DFT results

With r²SCAN, we obtain for Cd$_{Ti}$ in TiSi$_2$ (space group Cmcm) (chemical-potential range limited by precipitation of the pure elements or by vacancies forming spontaneously, without other compounds as competing phases) (remark: not checked against measurements) a Cd impurity formation energy in the Ti-rich limit, referenced to bulk Cd of 5.18 eV and a Cd impurity formation energy in the Si-rich limit, referenced to bulk Cd of 3.77 eV.
With r2SCAN+rVV10 on rescaled r2SCAN geometries, we obtain for N$_{i}$ in RuO$_2$ (space group P4$_2$/mnm) (most stable, N replaces an O atom and kicks it out, 1 O around N, host O displaced off lattice sites, N chemical potential from N$_2$ molecules in the gas phase) (remark: not checked against measurements; run without spin, though r2SCAN would give the crystal moments) an energy of solution ΔE$_{sol}$ (ZPE not included) of 3.80 eV and a solution energy including r2SCAN zero-point energy of 3.83 eV.
Calculations on Rh on Al's site in Al (space group Fm-3m) with RPBE on r2SCAN geometries (remark: not checked against measurements) yield a Rh defect formation energy (reference: elemental bulk Rh) of -2.00 eV.
With PBEsol on r2SCAN geometries, we obtain for iridium interstitial in amorphous LaAlO$_3$ (charge state q = +1, electron chemical potential at midgap, average over the cells' most stable sites) (remark: not checked against measurements; a learned potential made the glass) a solution energy with respect to elemental bulk Ir of 2.89 eV and an E$_{sol}$ vs. isolated Ir atom of -5.48 eV.
Calculations on Sc$_{Al}$ in Ru$_2$Al$_3$ (space group I4/mmm) (lowest of the nonequivalent sites, elemental-reference or zero-vacancy-energy bounds for the rich limits, equilibrium with other compounds disregarded) with r²SCAN (remark: not checked against measurements) yield a Sc impurity formation energy in the Ru-rich limit, referenced to bulk Sc of -1.18 eV and a Sc impurity formation energy in the Al-rich limit, referenced to bulk Sc of 0.10 eV.
Calculations on interstitial vanadium in Ta$_5$N$_6$ (space group P6$_3$/mcm) with r²SCAN (remark: not checked against measurements; the ideal crystal is unstable in this method) yield a V defect formation energy (reference: elemental bulk V) of 0.66 eV.
Calculations on silver interstitial in amorphous Ru$_{50}$Ti$_{50}$ (optimized from starting points in the largest free-volume pockets, avg. over sites) with RPBE on r2SCAN geometries (remark: not checked against measurements; a learned potential made the glass; the glass settled further at some sites) yield a solution energy with respect to elemental bulk Ag of 1.22 eV.
Calculations on an extra Ag atom in fluorosilicate glass (SiOF) with 7% F (q = 0, average of the lowest-energy sites of the cells) with r²SCAN (remark: not checked against measurements; the glass is a bond-switching model) yield a solution energy with respect to elemental bulk Ag of 2.63 eV and an E$_{sol}$ vs. isolated Ag atom of -0.25 eV.
With PBEsol on r2SCAN geometries, we obtain for Ga on Al's site in V2AlC (space group P63/mmc) (remark: not checked against measurements) a solution energy of Ga relative to bulk Ga and bulk Al of -0.07 eV.
Calculations on an extra Ni atom in amorphous ZrO2 (charge +2, Fermi level at mid-gap, mean over cells' lowest sites) with PBEsol on r2SCAN geometries (remark: not checked against measurements; a learned potential made the glass) yield a solution energy with respect to elemental bulk Ni of 0.81 eV and an E$_{sol}$ vs. isolated Ni atom of -4.65 eV.
With PBEsol on r2SCAN geometries, we obtain for Be$_{Si}$ in Ni$_3$Si (space group Pm-3m) (chemical-potential range limited by precipitation of the pure elements or by vacancies forming spontaneously, without other compounds as competing phases) (remark: not checked against measurements) a Be impurity formation energy in the Ni-rich limit, referenced to bulk Be of -0.71 eV and a Be impurity formation energy in the Si-rich limit, referenced to bulk Be of 1.41 eV.
With RPBE on r2SCAN geometries, we obtain for N-site Ag in vanadium mononitride (space group P6̄m2, No. 187) (remark: not checked against measurements) a solution energy of Ag relative to bulk Ag and N$_2$ of 11.00 eV.
With PBEsol on r2SCAN geometries, we obtain for Ir on C's site in WC (space group P-6m2) (remark: not checked against measurements) a dissolution energy of Ir with bulk Ir and diamond as reference states of 8.18 eV.
With PBEsol on rescaled r2SCAN geometries, we obtain for P at a vacancy trap on the O sublattice of IrO$_2$ (space group P4$_2$/mnm) (P coordination: 3 Ir + 1 O, vacancy E$_f$ included, P ref.: PH$_3$ with H$_2$ evolved, O ref.: pure element) (remark: not checked against measurements) an energy of solution ΔE$_{sol}$ (ZPE not included) of 2.74 eV and a solution energy including r2SCAN zero-point energy of 2.60 eV.
Calculations on Na$_{Mo}$ in MoC (space group P-6m2) (chemical-potential range limited by precipitation of the pure elements or by vacancies forming spontaneously, without other compounds as competing phases) with RPBE on r2SCAN geometries (remark: not checked against measurements) yield a Na impurity formation energy in the Mo-rich limit, referenced to bulk Na of 5.78 eV and a Na impurity formation energy in the C-rich limit, referenced to bulk Na of 5.41 eV.
Calculations on interstitial Sr in amorphous SiBCN containing 8% H (q = 0, average of the lowest-energy sites of the cells) with r²SCAN (remark: not checked against measurements; the glass is a bond-switching model; the guest binds to a flaw of the glass in some cells; the glass settled further in some cells) yield a solution energy with respect to elemental bulk Sr of -3.03 eV and an E$_{sol}$ vs. isolated Sr atom of -4.86 eV.
With optB86b-vdW on r2SCAN geometries, we obtain for Mn$_{Mo}$ in MoSi$_2$ (space group I4/mmm) (remark: not checked against measurements; may not be converged with the cell's size) a solution energy of Mn relative to bulk Mn and bulk Mo of 0.84 eV.
With HSE06 on r2SCAN geometries, we obtain for an extra W atom in amorphous GeSe (charge +5, Fermi level at mid-gap, mean over cells' lowest sites) (remark: not checked against measurements; a learned potential made the glass) an E$_{sol}$ vs. isolated W atom of -4.26 eV.
Calculations on C$_{i}$ in HfB$_2$ (space group P6/mmm) (lowest-energy site, C coordinated by 2 B, relative to C in diamond) with PBEsol on rescaled r2SCAN geometries (remark: not checked against measurements) yield an energy of solution ΔE$_{sol}$ (ZPE not included) of 5.30 eV.
With PBEsol on r2SCAN geometries, we obtain for Au$_{Ti}$ in TiB$_2$ (space group P6/mmm) (chemical-potential range limited by precipitation of the pure elements or by vacancies forming spontaneously, without other compounds as competing phases) (remark: not checked against measurements; may not be converged with the cell's size) an Au impurity formation energy in the Ti-rich limit, referenced to bulk Au of 7.50 eV and an Au impurity formation energy in the B-rich limit, referenced to bulk Au of 4.11 eV.
With r2SCAN+rVV10 on r2SCAN geometries, we obtain for an extra Al atom in amorphous sp²-bonded BN (charge +3, Fermi level at mid-gap, mean over cells' lowest sites) (remark: not checked against measurements; the glass is a bond-switching model; the glass settled further in some cells; charge or spin leaves the guest in some cells; an electronic state is unsure) a solution energy with respect to elemental bulk Al of 1.44 eV and an E$_{sol}$ vs. isolated Al atom of -2.29 eV.
Calculations on Ta$_{W}$ in WN (space group Pm-3m) (chemical-potential range limited by precipitation of the pure elements or by vacancies forming spontaneously, without other compounds as competing phases) with optB86b-vdW on r2SCAN geometries (remark: not checked against measurements) yield a Ta impurity formation energy in the W-rich limit, referenced to bulk Ta of -0.98 eV and a Ta impurity formation energy in the N-rich limit, referenced to bulk Ta of -2.07 eV.
Calculations on K$_{Al}$ in AuAl$_2$ (space group Fm-3m) with RPBE on r2SCAN geometries (remark: not checked against measurements; may not be converged with the cell's size) yield a solution energy of K relative to bulk K and bulk Al of 3.20 eV.
Calculations on F trapped at a vacancy of C in ZrC (space group Fm-3m) (F next to 6 Zr, including the vacancy's formation, F taken from HF with release of H2, removed C referred to the pure element) with r2SCAN+rVV10 on rescaled r2SCAN geometries (remark: not checked against measurements) yield an energy of solution ΔE$_{sol}$ (ZPE not included) of -1.24 eV and a solution energy including r2SCAN zero-point energy of -1.31 eV.